1. one additional Br atom incorporated in an amorphous WN matrix, in one cell, at the most stable site, with nearby atoms W 2.55, W 2.58, W 2.58, N 2.63, N 2.71, N 2.81, N 2.81, W 3.02, W 3.21, W 3.22 Å away: r2SCAN (remark: a most stable site has a host atom moved to another place, and a lower one may have been missed; a learned potential made the glass) vibrational frequency of Br in the fixed host (lowest of three modes) 177 cm⁻¹, vibrational frequency of Br in the fixed host (middle of three modes) 204 cm⁻¹, vibrational frequency of Br in the fixed host (highest of three modes) 216 cm⁻¹
2. an extra Br atom in amorphous TaN, in one cell, at the highest saddle of the easiest endless path, with nearby atoms N 2.36, Ta 2.36, Ta 2.50, Ta 2.83, Ta 2.87 Å away: r2SCAN (remark: a learned potential made the glass; no mode is imaginary here, as the unstable one also moves the host) vibrational frequency of Br in the fixed host (lowest of three modes) 45 cm⁻¹, vibrational frequency of Br in the fixed host (middle of three modes) 210 cm⁻¹, vibrational frequency of Br in the fixed host (highest of three modes) 328 cm⁻¹